DFT results

At the HSE06 level, Ge3SSeTe in P3m1 (remark: doubtful: the step to a band edge, which was taken from another method's bands, may not hold here) shows a calculated band gap of 0.3 eV.
At the PET-OMat-S (machine-learned potential) level, monoclinic PtSnSe₄ in C2/m, #12 (remark: doubtful: it includes the strain energy of another functional's geometry) shows an energy of formation of -0.4 eV/atom.
According to PBE0, nickel replacing titanium (Ni(Ti)) (site 1 of 2) in rhombohedral BST50 (BaSrTi₂O₆) in R3m, #160 (substituted fraction x = 1/8) has a calculated gap between filled and empty levels of 2.347 eV.
According to PBEsol, polar orthorhombic zirconium dioxide has an energy of formation of -3.5 eV/atom. As measured, ZrO2 (α, monoclinic, P21/c) has a formation enthalpy of -263.04 kcal/mol (single crystal, 298.15 K).
According to LDA, trigonal VTaC in P3m1, #156 has a density of states within about 0.4 eV of the Fermi level of 0.533 states/eV per atom.
According to PBEsol, monoclinic sodium hydroxide(010) surface (8.4 Å thick) has a surface energy of 0.4 J/m2.
At the PBE level, Cl substituting for N (next to 3 Ti and 3 V) in ZrTiVN3 in P3m1 (16.7% Cl) shows a density of states within about 0.4 eV of the Fermi level of 0.536 states/eV per atom.
At the LDA level, the neutral selenium vacancy (V(Se)) (site 1 of 5) in trigonal Ge₂InSbSe₅ in P3m1, #156 (relative to the pure elements, supercell of 36 atoms) (remark: doubtful: it includes the strain energy of another functional's geometry) shows a defect formation energy of 1.6 eV.
At the PBE+D3(BJ) level, a sheet of Li3AlGa2S6 in C2 (1 layer) shows a calculated band gap of 2.7 eV.
At the PET-MAD-S 1.6+D3(BJ) (machine-learned potential) level, zinc replacing indium (Zn(In)) in cubic indium arsenide (InAs) in Pa-3, #205 (substituted fraction x = 1/16) shows a substitution energy of 0.4 eV.
According to optB88-vdW, monoclinic InCuSSe(010) surface in Cc, #9 (4.1 Å thick) has an electron affinity of 4.2 eV.
According to SevenNet-l3i5 (machine-learned potential), the (100) surface of PbSn in Pmma (9.5 Å film) has a surface energy of 0.2 J/m2.
At the PBEsol level, Al2O3 in R-3 shows a lattice constant a of 4.816 Å, a lattice constant c of 13.44 Å, a density of 3.763 g/cm³, a mean distance to the nearest neighbour of 1.854 Å and a shortest distance between two atoms of 1.837 Å. Experimentally, Al2O3 (R-3c) has a density of 3.96 g/cm³ (ceramic, sintered).
At the PBE level, Ti2Ag in I4/mmm shows a lattice constant a of 2.943 Å, a lattice constant c of 12.04 Å, a density of 6.486 g/cm³, a mean distance to the nearest neighbour of 2.844 Å and a shortest distance between two atoms of 2.796 Å. Experimentally, Ti2Ag (I4/mmm) has a = 2.95 Å (MoSi2 type (C11b)).
At the r²SCAN level, AlB2-type hafnium diboride shows a density of states within about 0.4 eV of the Fermi level of 0.084 states/eV per atom.
At the PBE+D3(BJ) level, an atomically thin sheet of 1T-hafnium diselenide (2 monolayers) shows a mean distance to the nearest neighbour of 2.672 Å, a height between the outermost atoms of 9.280 Å and a mean spacing of the layers of 6.106 Å.
At the PBE level, hexagonal ScBa₆Na in P-6m2, #187 shows a density of states within about 0.4 eV of the Fermi level of 1.855 states/eV per atom.
According to HSE06, vanadium replacing hafnium (site 2 of 3) in triclinic ZrHf₃S₇Se in P1, #1 (substituted fraction x = 1/6) has a calculated gap between filled and empty levels of 0.161 eV.
According to PBEsol, L12 PtFe₃ in Pm-3m, #221 has an energy of formation of 0.0 eV/atom.
At the PET-OMat-S (machine-learned potential) level, a sheet of SnGeRhVTe6 (remark: doubtful: the cell and its end members may not have kept one structure) shows an energy of mixing from Ge2RhVTe6 and Sn2RhVTe6 as such sheets of 4.109 meV/atom.
At the r²SCAN level, the neutral arsenic vacancy (V(As)) (8-fold site) in monoclinic tungsten diarsenide (WAs₂) in C2/m, #12 (arsenic-rich, 36 atoms/cell) (remark: doubtful: it includes the strain energy of another functional's geometry) shows a defect formation energy of 1.9 eV.
According to LDA, neutral antisite niobium on the antimony sublattice (Nb(Sb)) in tetragonal Nb₃Sb in P4₂/mmc, #131 (32-atom simulation cell, -2.4% equibiaxial strain parallel to (001)) has a density of states within about 0.4 eV of the Fermi level of 0.645 states/eV per atom.
At the HSE06@PBE level, orthorhombic Cd₂MgS₃(100) surface in Pmn2₁, #31 (6.1 Å thick) shows a calculated band gap of 3.1 eV.
At the MACE-MPA-0 (machine-learned potential) level, the (110) surface plane of cubic nickel (Ni) in Fm-3m, #225 (14.7 Å thick) shows a surface energy of 3.3 J/m2. Experimentally, Ni (Fm-3m) has a mean surface energy of 2.28 J/m².